First-principles data

| Compound | System | Functional | Remark | Activation barrier from the adsorbed state [eV] | Saddle-point energy relative to the isolated reactants [eV] |
|---|---|---|---|---|---|
| amorphous SiO2 with 4.1 OH per nm² | reaction Hhfac → hfac* + H* (by O-H scission, opening one of the surface's Si-O bonds; Hhfac = hexafluoroacetylacetone (enol)), 1.45 nm² cell | ωB97M-V//r2SCAN+rVV10 | r2SCAN+rVV10 missed its lab check on barriers; one patch of a glass that a learned potential made; the slab has a lower form | 1.10 | 0.19 |
| Si(100)-(2×1):H with one H per dimer atom | reaction Si-H* + HfCp(NMe2)3 → Si-NMe2* + HfH(C5H5)(NMe2)2 (HfCp(NMe2)3 = (cyclopentadienyl)tris(dimethylamido)hafnium), 1.18 nm² cell | r2SCAN+rVV10 | this method missed its lab check on barriers; a lower path may exist | 1.09 | 0.43 |